TiVGe (space group P4/nmm, No. 129), As<sub>Ge</sub>, 1 of 8 replaced by DFT (PBEsol) => DOS within ~0.4 eV of E<sub>F</sub> 0.578 states/eV per atom